| Compound | Space group | Case | Theory | Remark | Result |
|---|---|---|---|---|---|
| Ru(0001) with one fcc-bound H atom per top-layer Ru atom | - | C atom (in a molecule with no bond to the surface; bonded to 3 H and C; one of 2 alike) of intact adsorbed Ru(EtCp)2, coverage 0.99 per nm² | r²SCAN on r²SCAN+rVV10 geometries | - | ground-state Bader charge of C 0.01 e; Bader charge of C with the core hole (hole charge included) -1.10 e; adsorbate's uptake of Bader electrons in response to core ionisation (overstates the charge transfer) 0.23 |
| aluminum arsenide (AlAs) | - | C substitutional on As adjacent to an O substitutional on As, charge 0, Cs symmetry, local vibrational mode: the 2nd highest of 12 found about its light atoms | RPBE at r²SCAN's lattice | further local modes may be missing | vibrational wavenumber in the harmonic approximation using a cell with 64 sites and a single k point 613 cm^-1 |
| bare wurtzite ZnO(10-10) surface | - | Ti atom (in C9H21O3Ti; bonded to 3 O, and to 2 O and Zn of the surface) of the adsorbed product of the step Ti(OiPr)4 → Ti(OiPr)3* + OiPr*, coverage 0.75 per nm² | HSE06 ΔSCF on r²SCAN+rVV10 geometries | not checked against measurements; the product may have lower forms; less sure, as electrons probably drifted into a level that the hole pulls down; less sure for a transition metal in a compound | core-level Ti 2p3/2 binding-energy shift (relative to Ti bonded to 4 O in gaseous Ti(OiPr)4) 0.81 eV |
| the reaction CH3CCHC* → CH2CCHC* + H* on Sc/Si-terminated ScSi(010) (axes c < a < b) | - | - | RPBE//rev-vdW-DF2 | not checked against measurements | reaction energy E_rxn, non-interacting separate adsorbates 0.54 eV |
| a-SiO2 (4.1 OH/nm²) | - | O atom (in C12H28HfO4; bonded to C and Hf; O-C 1.41 Å, O-Hf 1.93 Å; one of 2 alike) of reacted Hf(OiPr)4 (split into C9H21HfO3 (on O) and C3H7O (on Si)), coverage 0.34 per nm² | HSE06 ΔSCF on r²SCAN+rVV10 geometries | its lab check passed, but had no case like this; one small patch, and a learned potential made the glass; the surface is metastable, as it has a lower form; other products may be lower | BE(O 1s) relative to E_vac of the surface prior to adsorption (single-line experimental calibration) 536.24 eV; O 1s core-level shift with respect to the substrate line -1.93 eV |
| Li at the bcc Mo Σ5 (310)[001] symmetric tilt GB | - | one solute atom per 0.78 nm² | r²SCAN | this method missed its lab check | lowest segregation energy, referenced to a substitutional site in bulk Mo (negative values favour segregation) -0.36 eV |
| Ni3Si | Pm-3m | interstitial S, under 1 bar each of H2S and H2, if no compound forms | RPBE on rescaled r²SCAN geometries | not checked against measurements; the small cell strains the interstitial, raising its energy | log10 of the equilibrium concentration of dissolved S in atoms per host atom at 100 °C -56.9; log10 of the equilibrium concentration of dissolved S in atoms per host atom at 400 °C -32.5; log10 of the equilibrium concentration of dissolved S in atoms per host atom at 800 °C -21.1 |
| wurtzite AlN | P63mc | Ga on Al's site next to interstitial N, in its lowest form at each charge | HSE06 | not checked against measurements | lowest principal value of the force dipole tensor at defect charge q = +3, Fermi level at the top of the valence band (positive when it dilates the crystal) 13.1 eV; P2 (principal elastic dipole components ordered P1 ≤ P2 ≤ P3, positive = expansive), q = +3, EF = E_VBM 13.9 eV; most positive principal value of the elastic dipole tensor for charge state +3, Fermi level pinned at the VBM (positive for an expansive defect) 36.4 eV |
| initial complex formed between PtF6 and CH3CH2OH in the gas phase before protolytic cleavage to Pt(CH3CH2O)F5 and HF | - | triplet | PW6B95-D3(BJ)//ωB97X-D3(BJ) | not checked against measurements; strong spin-orbit coupling is left out | enthalpy relative to the separated reactants at 298 K -155.3 kJ/mol |
| amorphous Al2O3 with 7.2×10¹⁴ F atoms/cm² | - | ligand transfer F* + NbCl5 → Cl* + NbFCl4, which hands Cl to a top Al atom (originally bonded to 2 O and 2 F), 1.11 nm² cell | HSE06-D3(BJ)//r²SCAN+rVV10 | r2SCAN+rVV10 missed its lab check on barriers; a higher saddle may lie on the way; one patch of a glass that a learned potential made; the surface is metastable, as it has a lower form | activation barrier relative to the adsorbed state 0.70 eV; saddle-point energy relative to the separated reactants -0.84 eV; reverse activation energy from the adsorbed products 0.17 eV; overall barrier including desorption (largest rise from any state to a later one) 1.53 eV |
| cubic purple plague (AuAl2) | No. 225 | vacancy-mediated Pd diffusion, on Al's site, paired with a vacancy of Al | r²SCAN | - | Bader charge on Pd at the saddle point -0.95 e; m_Pd at the TS 0 Bohr magnetons; relaxation volume ΔV_rel at the transition state 4.3 Å^3; shortest Pd–Al separation in the transition-state geometry 2.51 Å; shortest Pd–Au separation in the transition-state geometry 2.67 Å |
| MoF6 on clean MgO(100) | - | coverage 0.71 per nm², intact | r²SCAN+rVV10 | a bond of the surface opens | closest bonding distance of adsorbate F to surface Mg 2.04 Å; closest bonding distance of adsorbate Mo to surface O 1.92 Å; largest Δd(Mo-F) on adsorption 0.109 Å |